Simulation summary

* Si(100)-(2×1), with one NH2 and one H on each dimer, and every NH2 on the same side of the row, recoil ejection of Si from the surface, kick along the outward normal to the Si atom, which has 4 Si-Si bonds to the surface and lies 3.49 Å below the highest atom, 1.18 nm² cell at 0 K: r2SCAN molecular dynamics (remark: this method missed its lab check on differences between elements' cohesive energies; it passes close to another atom) threshold recoil energy 12.8 eV, ratio of the threshold recoil energy to the frozen-atom removal energy 1.44
* fluorinated α-Al<sub>2</sub>O<sub>3</sub>(0001) with 5.1 terminal F and 5.1 bridging F per nm², recoil ejection of AlF2 from the surface, outward kick normal to the surface on all of AlF<sub>2</sub> including shared ligands, 2 Al-O and 2 F-Al bonds to the surface, Al 1.61 Å below the highest atom, A = 1.37 nm², T = 0 K: r2SCAN molecular dynamics (remark: not checked against measurements; the threshold for a recoil of one of its atoms alone could be quite different) threshold recoil energy 14.5 eV, ratio of the threshold recoil energy to the frozen-atom removal energy 1.32
* fluorinated m-HfO<sub>2</sub> (001) slab, 7.6 bridging F/nm², then 0.9/nm² O each exchanged for 2 F, recoil ejection of HfF4 from the surface, outward kick normal to the surface on all of HfF<sub>4</sub> including shared ligands, 3 Hf-O and 3 F-Hf bonds to the surface, Hf 1.70 Å below the highest atom, A = 1.06 nm², T = 0 K: r2SCAN molecular dynamics (remark: not checked against measurements; may be off, as the trajectory didn't conserve energy well; the threshold for a recoil of one of its atoms alone could be quite different) threshold recoil energy 12.4 eV, ratio of the threshold recoil energy to the frozen-atom removal energy 1.09
* initially bare Cu(110), then modified (added N: 8.4 per nm²), recoil ejection of N from the surface, kick along the outward normal to the N atom, which has 4 N-Cu bonds to the surface and is outermost, 0.72 nm² cell at 0 K: r2SCAN molecular dynamics (remark: this method missed its lab check on differences between elements' cohesive energies) threshold recoil energy 5.98 eV, ratio of the threshold recoil energy to the frozen-atom removal energy 1.09
* β-phase Si<sub>3</sub>N<sub>4</sub>(0001) with Cl at 6.0 per nm² and NH at 6.0 per nm², recoil ejection of N from the surface, primary knock-on atom N, 1.73 Å deeper than the outermost atom, 3 N–Si bonds to the slab, directed along the normal toward vacuum, 1.50 nm² cell, 0 K: r2SCAN molecular dynamics (remark: not checked against measurements) threshold recoil energy 13.5 eV, ratio of the threshold recoil energy to the frozen-atom removal energy 1.23
* initially clean TiN(100) surface with F added to a coverage of 2.8 × 10¹⁴ cm⁻², recoil ejection of TiF from the surface, recoil group: whole TiF, direction: outward normal, Ti-N bonds to surface: 5, depth of group's Ti below highest atom: 1.82 Å, cell: 0.71 nm², temperature: 0 K: r2SCAN molecular dynamics (remark: not checked against measurements; the threshold for a recoil of one of its atoms alone could be quite different) threshold recoil energy 8.30 eV, ratio of the threshold recoil energy to the frozen-atom removal energy 1.01
* non-crystalline SiO<sub>2</sub> with free OH, rearranged, then with added HCl at an areal density of 2.8 nm⁻², recoil ejection of H from the surface, kick along the outward normal to the H atom and not to its ligands, which has 1 H-Cl bond to the surface or its ligands and lies 0.90 Å below the highest atom, 1.45 nm² cell at 0 K: r2SCAN molecular dynamics (remark: not checked against measurements; may be off, as the trajectory didn't conserve energy well; a learned potential made the glass) threshold recoil energy 4.81 eV, ratio of the threshold recoil energy to the frozen-atom removal energy 1.03
* clean RuAl(110), recoil ejection of Ru from the surface, kick along the outward normal to the Ru atom, which has 4 Ru-Ru and 6 Ru-Al bonds to the surface and is outermost, 1.00 nm² cell at 0 K: r2SCAN molecular dynamics (remark: not checked against measurements) threshold recoil energy 7.75 eV, ratio of the threshold recoil energy to the frozen-atom removal energy 1.07
* initially clean Mo(110) surface with F at a coverage of 3.6 × 10¹⁴ cm⁻², recoil ejection of F from the surface, primary knock-on atom F in the topmost position, 3 F–Mo bonds to the slab, directed along the normal toward vacuum, 0.84 nm² cell, 0 K: r2SCAN molecular dynamics (remark: this method missed its lab check on differences between elements' cohesive energies; the fragment may still share charge with the slab where its flight was stopped) threshold recoil energy 5.55 eV, ratio of the threshold recoil energy to the frozen-atom removal energy 1.02
* Si0.5Ge0.5(100)-(2×1), with one H on each dimer atom, then modified (added HCl: 3.3 per nm²), recoil ejection of Cl from the surface, kick along the outward normal to the Cl atom, which has 1 Cl-Si bond to the surface and is outermost, 1.22 nm² cell at 0 K: r2SCAN molecular dynamics (remark: not checked against measurements) threshold recoil energy (at which the Cl leaves as Cl3Si) 4.19 eV
* initially bare Al(111), then modified (added Br: 1.2 per nm²), recoil ejection of AlBr from the surface, kick along the outward normal to the group AlBr as a whole, which has 6 Al-Al bonds to the surface and whose Al lies 2.37 Å below the highest atom, 0.83 nm² cell at 0 K: r2SCAN molecular dynamics (remark: this method missed its lab check on differences between elements' cohesive energies; the threshold for a recoil of one of its atoms alone could be quite different) threshold recoil energy 2.87 eV, ratio of the threshold recoil energy to the frozen-atom removal energy 1.15
* initially clean GaAs(110) surface with Cl added to a coverage of 3.0 × 10¹⁴ cm⁻², recoil ejection of GaCl from the surface, outward kick normal to the surface on all of GaCl including shared ligands, 3 Ga-As and 1 Cl-Ga bonds to the surface, Ga 1.91 Å below the highest atom, A = 1.35 nm², T = 0 K: r2SCAN molecular dynamics (remark: not checked against measurements; it passes close to another atom; the threshold for a recoil of one of its atoms alone could be quite different) threshold recoil energy 5.77 eV, ratio of the threshold recoil energy to the frozen-atom removal energy 1.18